First-principles data

C10H12Cl2O4 (P21/c) by r2SCAN+rVV10 → distance to the next valence band 0.00 eV
Fe2NiAl4 (I4/mmm) by DFT (r2SCAN) → mean spins with what they induce (Fe) 1.72 μB
C16H12N2O6Zn (P-1) by r2SCAN+rVV10 → elastic constant (C45) -1.2 GPa, elastic constant (C46) -0.1 GPa, elastic constant (C56) -1.8 GPa
LiHg2I (Cmcm) by r2SCAN+rVV10 → field gradient Vzz (Li) 0.02 ×10²¹ V/m², field gradient Vzz (I) 3.98 ×10²¹ V/m², field gradient's asymmetry (I) 0.96, quadrupole coupling size (I) 66.2 MHz, highest NQR line (I) 17.6 MHz
BaSr2SbN (P4/mmm) by r2SCAN+rVV10 → field gradient Vzz (N) -1.82 ×10²¹ V/m², field gradient's asymmetry (N) 0.00, quadrupole coupling size (N) 0.898 MHz, highest NQR line (N) 0.674 MHz
PbAs2O6 (P-31m) by hybrid DFT (HSE06) → calculated least direct gap 4.24 eV, calculated band gap with spin-orbit coupling 3.67 eV, calculated least direct gap with spin-orbit coupling 4.05 eV
NaEu(CO3)2 (Pmc21) by DFT (r2SCAN) → volume 11 Å³/atom
Pd2VTe4 (C2/m) by DFT (r2SCAN) → electrons per atom (filled shells, Pd 4d) 9.2, band centre from the Fermi level (filled shells, Pd 4d) -3.48 eV, electrons per atom (filled shells, V 3d) 3.9, band centre from the Fermi level (filled shells, V 3d) -1.71 eV, electrons per atom (filled shells, Te 5s) 1.8, band centre from the Fermi level (filled shells, Te 5s) -11.86 eV